Simulation summary

Crystal, Symmetry, System, Method, Remark, E_form [eV]
Bi3PS3, P21/m, "neutral P vacancy, 28-atom cell, from the pure elements", hybrid DFT (HSE06), doubtful: it includes the strain energy of another functional's geometry, 1.36
W5AlN6, "P3m1, no. 156", "neutral W vacancy (site 1 of 5), 48-atom supercell, referenced to the pure elements", GAM, doubtful: it includes the strain energy of another functional's geometry, 0.08
Zr4AlAs, "P4/mcc, no. 124", "neutral N at an interstitial site, 24-atom supercell, referenced to the pure elements", DFT (r2SCAN), -, -1.87
CaNi4Al8, "C2/m, no. 12", "neutral H at an interstitial site, 26-atom supercell, referenced to the pure elements", DFT (r2SCAN), -, 0.20
SrPdF6, R-3, "neutral Pd interstitial, 32-atom cell, from the pure elements", DFT (PBEsol), doubtful, 1.83
PtSTe, "P2_1/m, no. 11", "neutral S-on-Pt antisite, 24-atom supercell, referenced to the pure elements", WC, -, 1.16
Rb2KTeH, P4/mmm, "neutral K interstitial, 40-atom cell, from the pure elements", DFT (r2SCAN), doubtful, 2.72
SnGeSe2, Cm, "neutral Se interstitial, 48-atom cell, from the pure elements", DFT (r2SCAN), doubtful: it includes the strain energy of another functional's geometry, 2.11
Mg2Ga5, I4/mmm, "neutral Mg vacancy, 28-atom cell, Mg-rich", DFT (PBEsol), doubtful, 0.99
Ca2VO3, Immm, "neutral V-on-Ca antisite, 36-atom cell, from the pure elements", DFT (r2SCAN), -, 2.19
ordered W0.5Mo0.5SSe0.5Te0.5, "P3m1, no. 156", "neutral Mo vacancy (next to 6 Te), 36-atom supercell, referenced to the pure elements", optPBE-vdW, doubtful: it includes the strain energy of another functional's geometry, 1.95
LaCoGe, "P4/nmm, no. 129", "neutral Ge vacancy, 24-atom supercell, referenced to the pure elements", PET-OMat-S (machine-learned potential), -, 2.90
Mg3Cd2ZnSe6, "P3m1, no. 156", "neutral Cd vacancy (site 1 of 2), 48-atom supercell, referenced to the pure elements", DFT (PBEsol), doubtful, 3.28
VZn2Ga, "P4/mmm, no. 123", "neutral vanadium vacancy, 32-atom supercell, referenced to the pure elements", DFT (PBEsol), -, 0.89
InBi3Te4, I4/mmm, "neutral Te vacancy (next to 4 Bi and 2 In), 40-atom cell, from the pure elements", DFT-LDA, doubtful: it includes the strain energy of another functional's geometry, 1.04
ordered SnS1.2Se0.8, "P-3m1, no. 164", "neutral S vacancy (site 2 of 3), 45-atom supercell, referenced to the pure elements", DFT-LDA, doubtful: it includes the strain energy of another functional's geometry, 1.50